PBEsol ΔSCF on r²SCAN geometries predicts that interstitial Ga in InGaZnO4 (P2/m) (Ga and Zn ordered in rows, charge +1, on the In site with 6 O at 2.15 to 2.21 Å, atom: Ga with 4 O at 1.91 to 1.99 Å and 1 In at 2.39 Å, part of the defect) (remark: such values missed their lab check, which had only other elements; metastable, as the same atoms form a lower defect) has a Ga 2p core-level shift relative to the perfect crystal of 0.02 eV. PBEsol ΔSCF on r²SCAN geometries predicts that As substituting for O in β-Ga$_2$O$_3$ (#12) (charge +1, on the O site with 3 Ga at 1.84 to 1.94 Å, atom: Ga with 3 O at 1.85 to 1.90 Å and 1 As at 2.29 Å, 2.3 Å from the defect) (remark: such values missed their lab check, which had only other elements) has a Ga 2p binding energy shift with respect to the corresponding site in the pristine bulk of 0.34 eV and a Ga 2p BE shift referenced to the mean over Ga sites in the pristine host of 0.28 eV.